First-principles data

[DFT-HSE06] GeN2I2 in C2/m: computed least direct gap = 3.22 eV, computed band gap with spin-orbit coupling = 2.67 eV, computed least direct gap with spin-orbit coupling = 3.07 eV
[DFT-r2SCAN] monoclinic NiSc3Si3 in C2/m, monoclinic: electrons per atom (filled shells, Sc 3d) = 1.9, band centre from the Fermi level (filled shells, Sc 3d) = -1.95 eV, electrons per atom (filled shells, Ni 3d) = 8.9, band centre from the Fermi level (filled shells, Ni 3d) = -2.36 eV, electrons per atom (filled shells, Si 3p) = 3.2, band centre from the Fermi level (filled shells, Si 3p) = -3.20 eV
[DFT-r2SCAN] orthorhombic RhLaN3 in Cmmm, orthorhombic: mean interband ε2 from 800 to 2500 nm = 22
[DFT-r2SCAN] cubic PtCo4Zr in F-43m, cubic: mean Bader basin volume (Zr) = 12.4 Å³, mean Bader basin volume (Co) = 11.6 Å³, mean Bader basin volume (Pt) = 19.7 Å³
[r²SCAN+rVV10] orthorhombic AmCoCsSe3 in Cmcm, orthorhombic: quadrupole coupling size (Co) = 24.6 MHz, highest NQR line (Co) = 4.90 MHz
[DFT-r2SCAN] tetragonal Pt9Ni2Fe in P4/mmm, tetragonal: computed band gap = 0.00 eV
[r²SCAN+U] monoclinic NiAc2CeO6 in C2/m, monoclinic: electron density of states mass = 41 m_e, effective density of conduction states at 300 K = 6.7e+21 per cm³, distance to the next conduction band of its spin = 0.02 eV, hole mass = 1.4 m_e, hole density of states mass = 2.5 m_e, effective density of valence states at 300 K = 9.7e+19 per cm³
[DFT-r2SCAN] cubic AlPtIrMg in F-43m, cubic: unscreened plasma energy of free electrons = 5.51 eV, lowest plasmon = 19.53 eV, plasmonic quality −ε1/ε2 at 633 nm = 0.31, sunlight absorbed by an opaque piece = 38 %, daylight through a 10 nm film = 29 %, mean interband ε2 from 800 to 2500 nm = 31
[DFT-r2SCAN] Cs3Ta(O2)4 in I-42m: mean Bader basin volume (Cs) = 34.4 Å³, mean Bader basin volume (Ta) = 9.0 Å³, mean Bader basin volume (O) = 14.6 Å³
[DFT-r2SCAN] trigonal Cu2Ir in P-3m1, trigonal: nearest neighbours (Cu–Cu) = 2.50 Å, nearest neighbours (Ir–Cu) = 2.64 Å
[r²SCAN+rVV10] tetragonal AlKPo2 in I4/mcm, tetragonal: mean Bader charge (K) = 0.78 e, mean Bader charge (Al) = 1.77 e, mean Bader charge (Po) = -1.27 e
[DFT-r2SCAN] triclinic Np3RhRb2O12 in P-1, triclinic: sizes of spin moments (with spin-orbit coupling, Rh) = 0.04 μB, sizes of spin moments (with spin-orbit coupling, O) = 0.03 μB, net spin moment (with spin-orbit coupling) = 0.90 μB per formula unit
[DFT-r2SCAN] orthorhombic CmFe2AsN in Cmcm, orthorhombic: formation energy with spin-orbit coupling = -0.712 eV/atom, states at Fermi level with spin-orbit coupling = 0.40 per eV per atom
[r²SCAN shifted to the HSE06 gap] rhombohedral Be3YAs3 in R-3, rhombohedral: refractive index at 589 nm (across c) = 4.09, refractive index at 589 nm (along c) = 4.83
[DFT-HSE06] Cu3Co(OH)6Cl2 in P21: sizes of the largest moments within atomic spheres (Co) = 2.65 μB, sizes of the largest moments within atomic spheres (Cu) = 0.77 μB
[DFT-HSE06] triclinic Mn2CaO4 in P-1, triclinic: computed least direct gap = 3.61 eV
[DFT-r2SCAN] monoclinic MgCuPmSe3 in P2_1/m, monoclinic: nearest neighbours (Cu–Se) = 2.46 Å, nearest neighbours (Mg–Se) = 2.66 Å, nearest neighbours (Pm–Se) = 2.95 Å
[r²SCAN+rVV10] rhombohedral CeLa3Rb4S8 in R-3m, rhombohedral: magnetisation = 0.024 T
[DFT-r2SCAN] tetragonal PdNi3Y2P4 in P-4m2, tetragonal: volume = 14.8 Å³ per atom
[DFT-r2SCAN] tetragonal Pd5RhBa8 in I-4, tetragonal: mean Bader charge (Ba) = 1.10 e, mean Bader charge (Rh) = -1.68 e, mean Bader charge (Pd) = -1.43 e
[DFT-r2SCAN] hexagonal Sc2GeC in P6_3/mmc, hexagonal (remark: metallic, and in good metals electrons carry most of the heat): bulk over shear modulus = 1.40, longitudinal sound speed = 7.01 km/s, transverse sound speed = 4.24 km/s, mean sound speed = 4.69 km/s, Debye temperature = 547 K, minimum lattice thermal conductivity = 1.3 W/(m K)
[DFT-r2SCAN] Ni7AsP2 in I4/mmm: resistivity times mean free path along worst axis = 40.4 ×10⁻¹⁶ Ω m²
[DFT-r2SCAN] orthorhombic InNi4Si in Pmc2_1, orthorhombic: mean Bader charge (Ni) = -0.25 e, mean Bader charge (In) = 0.47 e, mean Bader charge (Si) = 0.52 e
[r²SCAN+U] rhombohedral PuBaO2 in R-3m, rhombohedral: permittivity at 633 nm (ε1) = -1.5, permittivity at 633 nm (ε2) = 4.4
[DFT-r2SCAN] trigonal Ga7Mg12La2 in P-3, trigonal: volume = 21.9 Å³ per atom
[DFT-HSE06] monoclinic Lu2Te4O11 in C2/c, monoclinic: computed band gap = 4.61 eV
[DFT-r2SCAN] orthorhombic FeTi3N in Cmcm, orthorhombic: mean Bader basin volume (Ti) = 10.5 Å³, mean Bader basin volume (Fe) = 20.4 Å³, mean Bader basin volume (N) = 11.3 Å³
[DFT-r2SCAN] triclinic In2O5P in P-1, triclinic: electron density of states mass = 0.93 m_e, effective density of conduction states at 300 K = 2.3e+19 per cm³, distance to the next conduction band = 2.27 eV, hole mass = 3.6 m_e, hole density of states mass = 5.6 m_e, effective density of valence states at 300 K = 3.3e+20 per cm³
[r²SCAN+rVV10] monoclinic PtSr2P in P2_1/m, monoclinic: electrons per atom (filled shells, Pt 5d) = 9.3, band centre from the Fermi level (filled shells, Pt 5d) = -3.41 eV, electrons per atom (filled shells, P 3p) = 4.5, band centre from the Fermi level (filled shells, P 3p) = -3.24 eV
[r²SCAN+U] monoclinic Mn5LaSr4O13 in Pm, monoclinic: hole mass (along [101]) = 1.1 m_e, hole mass (along b) = 5.6 m_e
[DFT-r2SCAN] tetragonal InTiHf6 in P4/mmm, tetragonal: absorption of a small sphere in water (400 to 700 nm) = 17 μm²/μm³, absorption of a small sphere in water (700 to 1350 nm) = 4.1 μm²/μm³
[DFT-r2SCAN] LaRhBi in Pnma: electrons per atom (filled shells, La 5d) = 2.1, band centre from the Fermi level (filled shells, La 5d) = -2.22 eV, electrons per atom (filled shells, La 4f) = 0.2, band centre from the Fermi level (filled shells, La 4f) = -1.52 eV, electrons per atom (filled shells, Rh 4d) = 8.5, band centre from the Fermi level (filled shells, Rh 4d) = -1.98 eV